According to r2SCAN+rVV10, the etch step *MoOF3 + *F → MoOF4(g) (the Mo is an adatom, and takes F from the terrace) on Mo(110) with its terrace covered by 0.9 F per nm² (1.12 nm² cell) (remark: other bonds change too) has a Bader charge of the reacting F atom at the transition state of -0.75 e.
At the r2SCAN+rVV10 level, the etch step *RhF3 + *F → RhF4(g) (the Rh is an adatom, and takes F from the terrace) on Rh(111) with its terrace covered by 4.0 F per nm² (0.99 nm² cell) (remark: r2SCAN+rVV10's magnetism here may be an artefact) shows a Bader charge of the reacting F atom at the transition state of -0.62 e.
According to r2SCAN+rVV10, the etch step *Hf + *NH2 + HF(g) + NH3(g) → *Hf-F + NH3(g) + NH3(g) (HF turning NH2 into NH3, with NH3 as the proton's relay) on aminated monoclinic HfO2(001) with 3.8 nm⁻² of bridging NH2 and 3.8 nm⁻² of bridging OH (1.06 nm² cell) (remark: the surface is metastable, as it has a lower form) has a Bader charge of the reacting F atom at the transition state of -0.79 e.
At the r2SCAN+rVV10 level, the etch step *WOF + *F → WOF2(g) (the W is an adatom, and takes F from the terrace) on W(110) with its terrace covered by 3.5 F per nm² (1.13 nm² cell) shows a Bader charge of the reacting F atom at the transition state of -0.69 e.